DFT results

Q: What does r2SCAN+rVV10 give for a slab model of the orthorhombic Pca21 ZrO2 (111) surface (free-standing, 5 cation layers) (polar axis c, with 4 HF taken up on each face per 46 Å² cell) (remark: not checked against measurements; some molecules are loosely bound and turn easily; sensitive to the arrangement of H)?
A: The vacuum level of the positively polarized surface relative to the negatively polarized surface is -2.27 eV and the ionization energy shift with respect to the bare film (referenced to the bulk band edge, average of both faces) is 0.27 eV.

Q: What does r2SCAN+rVV10 give for a slab model of the orthorhombic Pca21 Hf0.5Zr0.5O2 (111) surface (free-standing, 5 cation layers) (polar axis c, Hf and Zr in alternate planes, with 2 H2O taken up on each face and 1 × (H⁺ taken off on the positive face and H⁺ added on the negative face) per 45 Å² cell) (remark: not checked against measurements; sensitive to the arrangement of H)?
A: The vacuum level of the positively polarized surface relative to the negatively polarized surface is -0.06 eV and the ionization energy shift with respect to the bare film (referenced to the bulk band edge, average of both faces) is -1.08 eV.

Task: estimate the LDA on r2SCAN+rVV10 geometries result for a slab model of the orthorhombic Pca21 HfO2 (101) surface (free-standing, 4 cation layers) (polar axis c, with 3 H2O taken up on each face and 1 × (H⁺ taken off on the positive face and H⁺ added on the negative face) per 36 Å² cell) (remark: not checked against measurements; sensitive to the arrangement of H).
Answer: vacuum level of the positively polarized surface relative to the negatively polarized surface 0.97 eV